DFT results

MoAl$_{5}$ (R$\bar{3}$c), Cd substituting for Mo, substitution level 1/8 by rev-vdW-DF2 (remark: doubtful: it includes the strain energy of another functional's geometry) -> substitution energy E$_{sub}$ 3.26 eV
CaPtPdIn (F-43m), (110) surface, 9.4 Å film by r2SCAN (remark: doubtful) -> work function φ 3.12 eV
Ca$_{2}$PF (Pmmn), (0 1 0) surface plane, film 4.2 angstroms in thickness by HSE06 -> ionisation energy 2.73 eV
Al$_{3}$InO$_{4}$ (Amm2) by MACE-MPA-0+D3(BJ) (machine-learned potential) (remark: doubtful: the cell and its end members may not have kept one structure) -> ΔE$_{mix}$ vs. I4/mmm InO and I4/mmm AlO 6.675 meV per atom
PtTl$_{2}$Cl$_{5}$Br (I4mm), (100) slab, film thickness 6.9 Å by HISS -> ionisation energy 8.13 eV
BeTlSbCl$_{6}$ (P3), freestanding sheet, 2-layer by EV93 -> conduction-band effective mass 3.09 m_0
Rh$_{2}$ZnIn$_{5}$ (P4$_{2}$/m), neutral In antisite on the Zn site, 32-atom supercell, elemental reference states by HSE06 (remark: doubtful: it includes the strain energy of another functional's geometry) -> formation energy E$_{f}$ 0.07 eV
VMn$_{2}$As (Fm$\bar{3}$m), P substituting for As, substitution level 1/8 by PBEsol -> substitution energy E$_{sub}$ -1.06 eV
Ir$_{5}$InAl$_{4}$ (P4/mmm) by PBEsol (remark: without LO-TO splitting) -> highest optical phonon frequency at Γ 444 cm-1
Ti$_{8}$CO$_{4}$ (P$\bar{4}$m2), H substituting for O (site 2 of 3), substitution level 1/8 by HSE06 (remark: doubtful: the average over energy may be far from the value at the Fermi level itself, and can even change the other way) -> density of electronic states g(E) within roughly 0.4 eV on either side of the Fermi level 0.463 states/eV per atom
Cs2CeCl6 (Fm-3m), (111) surface, 18.3 Å film by r2SCAN -> E$_{vac}$ − E$_{CBM}$ 5.35 eV
TaPd$_{3}$ (Pmmn), (1 0 0) surface plane, film 4.5 angstroms in thickness by PBEsol -> density of electronic states g(E) within roughly 0.2 eV on either side of the Fermi level 0.758 states/eV per atom
LaAu2ZnAl (I-4m2) by PET-OMAD-S (machine-learned potential) -> elastic tensor component C$_{44}$ 30.57 GPa, ν$_{VRH}$ 0.439
La2InGa (P4/mmm), Sn substituting for Ga, 1 in 8 by HSE06 -> substitution energy E$_{sub}$ -0.26 eV
Sc$_{5}$Ag$_{4}$Al (P4/mmm) by PBEsol -> elastic tensor component C$_{33}$ 115.6 GPa, elastic tensor component C$_{44}$ 55.87 GPa, ν$_{VRH}$ 0.319, longitudinal wave velocity of the polycrystalline aggregate 4.862 km s⁻¹, transverse elastic wave velocity in the polycrystal 2.508 km s⁻¹, Debye temperature from elastic wave velocities 311.7 K
Na$_{2}$PtS$_{2}$ (Cmc2$_{1}$), (1 0 0) surface plane, film 3.6 angstroms in thickness by r2SCAN -> γ$_{surf}$ 0.71 J m-2